First-principles data

Al(NO3)3·6H2O (space group No. 15)
functional: r2SCAN+rVV10
effective mass of electrons at an angle of 9° to the crystallographic c axis: 5.8 m_e
effective mass of electrons along the crystallographic b axis: 16 m_e
electron mass in a direction 9° away from the perpendicular to the b–c plane: 35 m_e

TlBaNpS4 (space group No. 107)
functional: r2SCAN+rVV10
spacing between the uppermost valence band and the next one of like spin: 0.39 eV

InSn2Te4 (space group No. 122)
functional: r2SCAN+rVV10
density of states at the Fermi level with spin-orbit coupling: 0.30 per eV per atom

NaGaSbH (space group No. 156)
functional: DFT-r2SCAN
ab-plane effective electron mass: 0.20 m_e
electron effective mass along the c axis: 0.44 m_e

MgScHfS4 (space group No. 74)
functional: DFT-r2SCAN
shortest Mg–S bond length: 2.42 Å
shortest Hf–S bond length: 2.56 Å
shortest Sc–S bond length: 2.59 Å

Sr2Ni3CuSb4 (space group No. 115)
functional: DFT-r2SCAN
shortest Ni–Sb bond length: 2.56 Å
shortest Cu–Sb bond length: 2.63 Å
shortest Sr–Ni bond length: 3.37 Å

Fr2AgCmBr6 (space group Fm-3m)
functional: r2SCAN+rVV10
energy above the ground-state hull: 0.0 meV atom⁻¹
density: 5.90 g/cc
total magnetization: 0.00 μB per formula unit
spin-orbit-corrected formation energy per atom: -1.745 eV atom⁻¹

Ce4ReBr5 (space group No. 12)
functional: r2SCAN+U
shortest Ce–Re bond length: 2.60 Å
shortest Ce–Br bond length: 3.03 Å

La5CoSn2 (space group Pbam)
functional: DFT-r2SCAN
La 5d electron count per atom (filled states): 2.1
occupied La 5d band centre relative to EF: -1.49 eV
La 4f electron count per atom (filled states): 0.2
occupied La 4f band centre relative to EF: -1.20 eV
Co 3d electron count per atom (filled states): 7.9
occupied Co 3d band centre relative to EF: -1.78 eV

SrPdGe3 (space group No. 107)
functional: DFT-r2SCAN
ρλ along the worst axis: 20.6 ×10⁻¹⁶ Ω m²

USeF (space group No. 187)
functional: DFT-r2SCAN
shortest U–F bond length: 2.41 Å
shortest U–Se bond length: 3.15 Å

CaZnGaAl2 (space group No. 107)
functional: DFT-r2SCAN
stiffness matrix element C11: 140 GPa
stiffness matrix element C12: 33.4 GPa
stiffness matrix element C13: 30.2 GPa
stiffness matrix element C33: 164 GPa
stiffness matrix element C44: 62.9 GPa
stiffness matrix element C66: 48.1 GPa